- GeH2F2 → GeH2F + F (gas phase): PBE0-D3(BJ)//ωB97X-D3(BJ) (remark: not checked against measurements) D_0 5.36 eV
- HF/Si(111):F, with each top-layer Si bonded to a single F, 0.87 intact molecules per nm²: r²SCAN+rVV10 (remark: an idealized termination; some Bader basins are ill defined) q_ads (Bader, net) -0.01 e
- Ba-doped, O-deficient tetragonal ZrO2 (P42/nmc) with Ba on 6.25% of cation sites and compensating vacancies on 3.12% of O sites, fully relaxed, single Zr30Ba2O62 SQS: r²SCAN (remark: not checked against measurements; the tetragonal cell is distorted, and is tetragonal only on average) ε_∞ (mean) 4.97
- atomic P adlayer on Al/Co-terminated CoAl(110), lateral cell area: 0.91 nm²: rev-vdW-DF2 surface work function at 13.2 adsorbates/nm² 5.24 eV, average net Bader charge on each adsorbate at 13.2 nm^-2 -0.30 e, surface work function at 15.4 adsorbates/nm² 5.05 eV, average net Bader charge on each adsorbate at 15.4 nm^-2 -0.23 e, surface work function at 17.6 adsorbates/nm² 5.14 eV, average net Bader charge on each adsorbate at 17.6 nm^-2 -0.20 e
- phosphorus-doped oxide (PSG) with 1 P per 8 Si (Si32P4O74 cell), reaction P-O + H2 → P-H + H-O of one molecule with one P-O bond, P–O scission at a site chosen as representative, 1.57 Å bond, target P bound to 4 O, leaving-group O shared by 1 P and 1 Si with a bridging angle of 153°: r²SCAN on r²SCAN+rVV10 geometries (remark: barely checked against measurements; the glass is a bond-switching model; probably about 0.2 eV too low, to judge by coupled cluster on molecules; the highest of 2 saddles; the H passes by way of another atom; a higher saddle may lie on the way) transition state energy E_TS (referenced to the free gas and pristine glass) 2.43 eV, barrier height from the molecule's lowest-energy configuration adjacent to the bond 2.47 eV
- N on O's site in amorphous InGaZnO4 of low density (4.75 g/cm³), at an O site originally bonded to Ga at 1.82 Å, In at 2.15 Å, In at 2.16 Å: HSE06 (remark: a learned potential made the glass; not checked against measurements, and a related check on crystals missed; one site in one model) reaction energy for filling the oxygen vacancy with ½N2 (charge state 0 → -1, Fermi level at the CBM, negative if favorable) 0.11 eV, reaction energy for filling the oxygen vacancy with ½N2 (charge state +2 → -1, Fermi level at the CBM, negative if favorable) -0.43 eV
- polar orthorhombic (Pca21) HfO2 with Ce on 6.25% of the cation sites, (001) film, equibiaxial strain +2%, one SQS realization, cell contents Hf30Ce2O64: r²SCAN+rVV10 crystallographic density 9.999 g/cm³, effective polar phonon wavenumber 280 1/cm
- reaction SiI2CH2CHCH2* → CH2CHCH2* + SiI2* on Ni-terminated δ-Ni2Si(100) (axes b < a < c): rev-vdW-DF2 (remark: this method missed its lab check) activation barrier relative to the adsorbed reactant 0.90 eV
- bond scission of adsorbed CH2CH that gives C2H2* and H* on ruthenium (0001): optB88-vdW//rev-vdW-DF2 (remark: not checked against measurements) reaction energy E_rxn, non-interacting separate adsorbates -0.45 eV
- CsCl-type MgAg: r²SCAN (remark: not checked against measurements) S_F,open/S_F,total 89 %, S_h,closed/S_FS (area ratio, closed hole pockets to total Fermi surface) 11 %
- gas-phase dissociative electron attachment e⁻ + CF3CF=CHF → CHF=CF + CF3⁻, parent molecule: (Z)-1,2,3,3,3-pentafluoropropene: CCSD(T)//ωB97X-D3(BJ) (remark: not checked against measurements) reaction threshold energy from thermochemistry at 0 K 2.96 eV
- amorphous In-Zn-O with In:Zn = 1:2, In atom (neighbours O at 2.13, 2.13, 2.14, 2.27 and 2.29 Å; nearest metal In at 2.98 Å; 2.21 Å from the defect) at an O vacancy (charge +1; the missing O was bonded to 2 In and 2 Zn; nearest metals In at 2.0 Å, Zn at 2.1 Å, In at 2.2 Å, Zn at 2.9 Å and Zn at 3.5 Å): LAK on r²SCAN geometries (remark: a learned potential made the glass; it may ionize in a larger cell; this form is never the stable one in HSE06) s contribution to the local spin moment in the PAW sphere 0.031 electrons, p-electron spin moment of the atom within its PAW sphere 0.024 electrons, local d spin magnetization in the PAW sphere 0.006 electrons
- ruthenium aluminide (No. 221), Sn diffusing by the vacancy mechanism, Al-substitutional, in a pair with V_Al, rich limits at Δμ_i = 0 or zero vacancy formation energy, whichever is reached first, without other compounds: r²SCAN (remark: this method missed its lab check; a structure wasn't relaxed in its final electronic state; the vacancy wasn't relaxed in its final electronic state; diffusion in real samples may be far faster) diffusion activation energy at the equilibrium vacancy concentration under Ru-rich conditions 5.57 eV, diffusion activation energy at the equilibrium vacancy concentration under Al-rich conditions 6.99 eV
- Ti in place of Zr at the 180° domain wall on (010) in polar orthorhombic (Pca21) ZrO2, with the tetragonal pattern kept and the polar layers in register, charge 0, defect at (0, 0, 0) of the non-polar parent's cell, one defect per 54 Å² of wall, wall moving with oxygen staying in its cation tetrahedron: r²SCAN+rVV10 (remark: not checked against measurements) barrier to the wall stepping through the defect in the more favourable direction 0.033 eV, activation energy for the domain wall to step through the defect (harder direction) 0.093 eV, overall energy barrier for the domain wall to pass the defect, easier direction 0.260 eV, largest overall uphill energy for the domain wall to get past the defect, harder of the two directions 0.261 eV, domain-wall motion barrier without the defect, for the same wall area 0.096 eV
- Co (Fm-3m), free-standing 0.73 nm thick (110) film, 6 atomic layers, 300 K, current along [1-10]: RPBE on rescaled PBEsol geometries (remark: not checked against measurements) G_ball/W 12.6 G₀/nm, ballistic conductance per unit area 1.29 ×10¹⁵ S/m², ballistic conductance per unit area normalised by its bulk value 0.811, electrical conductivity normalized to the bulk value for the same constant relaxation time 0.837, majority-spin ballistic conductance fraction G_maj/(G_maj + G_min) 41 %
- SiBrN(CH3)2(ads) on Mo3Si(110) with Si termination: rev-vdW-DF2 total net Bader charge summed over the adsorbate atoms -0.16 e, adsorption-induced work function change at a coverage of one adsorbate per 1.35 nm² -0.16 eV, maximum harmonic vibrational wavenumber of the adsorbate 3025 1/cm